Formula & Space group & Method & Enthalpy of formation [eV/atom] \\
\hline
V$_5$NiRh$_4$ & Pmmm, No. 47 & DFT-r2SCAN & -0.35 \\
MgRh$_2$Ge$_2$ & P2$_1$/m, No. 11 & DFT-r2SCAN & -0.51 \\
LaSeS & I4/mmm & DFT-r2SCAN & -2.05 \\
Rb$_3$Ag$_2$NiCl$_9$ & P$\bar{3}$m1, No. 164 & r2SCAN+U+rVV10 & -1.36 \\
NaBaAs & P$\bar{6}$2m, No. 189 & r2SCAN+rVV10 & -1.08 \\
Y$_3$Ni$_4$Ga$_2$ & C2/m, No. 12 & DFT-r2SCAN & -0.56 \\
C$_{16}$H$_{10}$ClCuN$_5$O & P$\bar{1}$, No. 2 & r2SCAN+rVV10 & 0.02 \\
Ti4RhCu & P4/mmm & DFT-r2SCAN & -0.38 \\
Fe7Ir & I4/mmm & DFT-r2SCAN & -0.09 \\
C11H8Cl3HgN3O & P-1 & r2SCAN+rVV10 & -0.17 \\
CaNiIr & Imma, No. 74 & DFT-r2SCAN & -0.40 \\
LaRh$_4$Se$_8$ & R$\bar{3}$m, No. 166 & DFT-r2SCAN & -0.78 \\
ScGaO$_3$ & R$\bar{3}$, No. 148 & DFT-r2SCAN & -2.92 \\
parageorgbokiite (Cu$_5$O$_2$(SeO$_3$)$_2$Cl$_2$) & - & r2SCAN+U & -0.86 \\
NbMn$_4$Pt & F$\bar{4}$3m, No. 216 & DFT-r2SCAN & -0.13 \\
Zr$_4$Fe$_7$Ge$_6$ & Im$\bar{3}$m, No. 229 & DFT-r2SCAN & -0.39 \\
LaGaAl$_2$ & Cmcm, No. 63 & DFT-r2SCAN & -0.54 \\
YMg$_2$GaGe$_2$ & Pmc2$_1$, No. 26 & DFT-r2SCAN & -0.41 \\
TiNiZn & P$\bar{6}$2m, No. 189 & DFT-r2SCAN & -0.34 \\
RbTl$_2$VF$_6$ & P2$_1$/c, No. 14 & r2SCAN+U & -2.70 \\
V$_2$Mo$_4$Al$_3$C$_3$ & C2/c, No. 15 & DFT-r2SCAN & -0.32 \\
Y$_3$Pt$_7$Cu$_2$ & R$\bar{3}$m, No. 166 & DFT-r2SCAN & -0.93 \\
MgCrCl$_4$ & C2/c, No. 15 & r2SCAN+U+rVV10 & -1.74 \\
Na2PmYS4 & P2/m & DFT-r2SCAN & -2.12 \\